Simulation summary

Fr₂KTl₃Cl₆ (space group Amm2, no. 38) was studied in HLE17, where its hole eff. mass (directional harmonic avg.) equals 1.125 m_e.
Within PBEsol, K2PdF3Br (space group Amm2) is found to have a bulk elastic modulus of 22 GPa.
thortveitite-type Sc₂Ge₂O₇ (space group C2/m, no. 12) ((100) biaxial strain, ε = +1.5%) was studied in DSH+SOC, where its calculated lowest direct bandgap equals 7.928 eV.
Within r2SCAN, FeNi₂Se₄ (space group C2/m, no. 12) (remark: doubtful) is found to have a mean density of states in a window of roughly ±0.2 eV centred on E_F of 0.444 states/eV per atom, a near-E_F spin polarization of -55.25 % and a largest single-site spin moment (m_max) of 3.345 Bohr magnetons.
CsPOBrCl₃ (space group P1, no. 1) was studied in PBEsol, where its modulus of rigidity (Hill average) equals 2.94 GPa, its Hill Young's modulus E_H equals 7.69 GPa, its VRH Poisson's ratio equals 0.308, its polycrystalline P-wave velocity equals 1.886 km/s and its transverse acoustic velocity v_T in polycrystalline form equals 0.994 km/s.
LaZrN₂ (space group R3̄m, no. 166) was studied in r2SCAN+D3(BJ)+SOC, where its formation energy per atom equals -1.84 eV/atom.
Ag₃Al₅ (space group Cmm2, no. 35) was studied in SOGGA, where its formation energy per atom equals -0.04 eV/atom.
Ca₂CdS₃ (space group Immm, no. 71) was studied in vdW-DF3-opt2, where its electron effective mass m* equals 0.45 m_e.